formula; symmetry; system; method; remark; ballistic electrical conductance per unit transverse length [G₀/nm]; ballistic conductance per unit cross-sectional area [×10¹⁵ S/m²]; per-area ballistic conductance ratio (G/A)/(G/A)_bulk; conductivity relative to bulk at the same constant relaxation time
OsSi; Pm-3m, no. 221; suspended (111)-oriented film, 1.78 nm in thickness,, 21 atomic layers thick, Si-terminated top and bottom, current in the [10-1] direction at 300 K; RPBE on rescaled r²SCAN geometries; not checked against measurements; 11.0; 0.472; 0.982; 0.653